{"compound": "SiAlTiOx glass (Si:Al:Ti = 50:40:10)", "method": "r2SCAN+rVV10", "remark": "a learned potential made the glass; this method failed its lab check; its conductivities tend to be low", "Allen-Feldman thermal conductivity (600 K) [W/(m K)]": 1.24}